Computed values

At the r2SCAN meta-GGA level, NbMoS4 (space group P-6m2) shows a density of states within about 0.2 eV of the Fermi level of 0.418 states/eV per atom.
At the DFT (PBEsol) level, Sn2Mo3Ge5 (space group I-4m2) shows a density of states within about 0.2 eV of the Fermi level of 0.803 states/eV per atom.
According to r2SCAN meta-GGA, Pt2Ni2SiGe3 (space group Pm) has a density of states within about 0.2 eV of the Fermi level of 0.338 states/eV per atom.
According to vdW-DF-cx, Hf4N3 (space group No. 139) ((001) plane strained biaxially by +1%) has a density of states within about 0.2 eV of the Fermi level of 0.466 states/eV per atom.
At the LAK level, NiAs-type PtSb (space group No. 194) shows a density of states within about 0.2 eV of the Fermi level of 0.413 states/eV per atom and a mean Fermi velocity of 8.125 10⁵ m/s.
According to TPSS, Mn2Cu3 (space group No. 12) has a density of states within about 0.2 eV of the Fermi level of 0.678 states/eV per atom, a spin polarisation near the Fermi level of -37.16 % and a largest spin moment on one atom of 3.147 μB.
At the DFT (PBEsol) level, Hf5C2N3 (space group R-3m) shows a density of states within about 0.2 eV of the Fermi level of 0.225 states/eV per atom.
According to LAK, Pd2Si (space group No. 225) has a density of states within about 0.2 eV of the Fermi level of 0.582 states/eV per atom and a mean Fermi velocity of 5.973 10⁵ m/s.
According to DFT-LDA, Fe3Pd (space group No. 166) has a density of states within about 0.2 eV of the Fermi level of 0.972 states/eV per atom, a mean Fermi velocity of 3.232 10⁵ m/s, a spin polarisation near the Fermi level of -40.00 % and a largest spin moment on one atom of 2.561 μB.
At the vdW-DF-cx level, In2O2Te (space group No. 139) shows a density of states within about 0.2 eV of the Fermi level of 0.210 states/eV per atom.
At the rev-vdW-DF2 level, a sheet of NbMoS3Se (-1.5% uniaxial strain along the shortest lattice vector) shows a density of states within about 0.2 eV of the Fermi level of 0.496 states/eV per atom.
At the DFT (PBE) level, GdP (space group Fm-3m) shows a density of states within about 0.2 eV of the Fermi level of 0.114 states/eV per atom, a spin polarisation near the Fermi level of 15.27 % and a largest spin moment on one atom of 7.057 μB.